## Ba3Pd4P4 (space group Pmmm, orthorhombic)
r2SCAN meta-GGA results
wavelength of the dip in R(λ): 620 nm
R at the reflectance dip: 32 %

## Sc8CAs3Te4 (space group R-3m, rhombohedral)
r2SCAN meta-GGA results
wavelength of the dip in R(λ): 550 nm
R at the reflectance dip: 32 %

## BaCuGa3 (space group Cmcm)
r2SCAN meta-GGA results
wavelength of the dip in R(λ): 480 nm
R at the reflectance dip: 48 %

## MgSb (space group Pnma)
r2SCAN+rVV10 results
wavelength of the dip in R(λ): 440 nm
R at the reflectance dip: 36 %

## TaCoIr (space group P63/mmc, hexagonal)
r2SCAN meta-GGA results
wavelength of the dip in R(λ): 540 nm
R at the reflectance dip: 52 %

## Sr2NiRhGa4 (space group Amm2, orthorhombic)
r2SCAN meta-GGA results
wavelength of the dip in R(λ): 410 nm
R at the reflectance dip: 36 %

## La4SiSbS2 (space group P2/m, monoclinic)
r2SCAN+rVV10 results
wavelength of the dip in R(λ): 630 nm
R at the reflectance dip: 29 %

## LaYCuSi3 (space group Fmmm)
r2SCAN meta-GGA results
wavelength of the dip in R(λ): 460 nm
R at the reflectance dip: 44 %

## Sc4Ru5In (space group P4/mmm)
r2SCAN meta-GGA results
wavelength of the dip in R(λ): 610 nm
R at the reflectance dip: 34 %

## MoSi2-type HfPd2
r2SCAN meta-GGA results
wavelength of the dip in R(λ): 480 nm
R at the reflectance dip: 35 %

## rock-salt thorium monosulfide
r2SCAN meta-GGA results
wavelength of the dip in R(λ): 400 nm
R at the reflectance dip: 18 %

## Rh6ZnAs4 (space group P-6m2, hexagonal)
r2SCAN meta-GGA results
wavelength of the dip in R(λ): 550 nm
R at the reflectance dip: 47 %